At the mBEEF level, the S_Se defect (next to 2 Sn and 1 V) in a sheet of Se4SnV (x_S = 4.17%) (remark: doubtful: the cells may differ in a second way, such as a distortion that only some of them made, so their differences needn't come from the stated change) shows an E_vac − E_F of 6.13 eV.
At the HSE06 hybrid DFT level, Bi substituting for Ti (6-fold site) in Ti4ZnN3 (P63/mmc) (3.12% Bi) shows a density of states within about 0.4 eV of the Fermi energy of 0.342 states/eV per atom.
At the HSE06 hybrid DFT level, a (110) slab of AuIn2Pd8 (C2/m) (film thickness 7.7 Å) shows an E_vac − E_F of 4.60 eV.
At the r2SCAN meta-GGA level, the Va_V^× defect (site 4 of 4) in RuV15 (Pm-3m) (supercell of 32 atoms) shows a mean radial displacement of the defect's first coordination shell (positive outward) of -0.128 Å and a maximum atomic displacement in the host lattice of 0.167 Å.